{"formula": "amorphous Ga2O3 (a-Ga2O3)", "case": "Ga atom (neighbours O at 1.83, 1.88, 1.91, 1.92 and 2.09 Å; nearest metal Ga at 2.80 Å; 4.61 Å from the defect) at an O vacancy (charge +1; the missing O was bonded to 3 Ga; nearest metals Ga at 1.9 Å, Ga at 2.3 Å, Ga at 2.5 Å, Ga at 2.7 Å and Ga at 2.9 Å)", "xc": "HSE06 on r2SCAN geometries", "remark": "not checked against measurements; a learned potential made the glass; the structure isn't a minimum in HSE06; this method's Ga and In couplings were 30 to 70% too small in two measured radicals; the isotropic part lacks core polarization; this form is never the stable one in HSE06", "⁶⁹Ga isotropic HFC constant [MHz]": 109, "⁶⁹Ga hyperfine tensor principal component with the smallest absolute value [MHz]": 104, "intermediate-magnitude principal value of the ⁶⁹Ga hyperfine tensor [MHz]": 105, "⁶⁹Ga hyperfine tensor eigenvalue of greatest magnitude [MHz]": 117}
{"formula": "InGaZnO4 (amorphous, low density, 5.53 g/cm³)", "case": "Ga atom (neighbours O at 1.86, 1.86 and 1.89 Å; nearest metal Zn at 3.18 Å; 1.78 Å from the defect) with the most spin in its sphere at an O vacancy (charge +1; the missing O was bonded to 2 In and 1 Ga; nearest metals Ga at 1.8 Å, In at 2.4 Å, In at 3.0 Å, Zn at 3.1 Å and In at 3.4 Å)", "xc": "LAK on r2SCAN geometries", "remark": "not checked against measurements; a learned potential made the glass; it may ionize in a larger cell; the isotropic part lacks core polarization; this form is never the stable one in HSE06", "⁶⁹Ga isotropic HFC constant [MHz]": 2435, "⁶⁹Ga hyperfine tensor principal component with the smallest absolute value [MHz]": 2369, "intermediate-magnitude principal value of the ⁶⁹Ga hyperfine tensor [MHz]": 2371, "⁶⁹Ga hyperfine tensor eigenvalue of greatest magnitude [MHz]": 2566}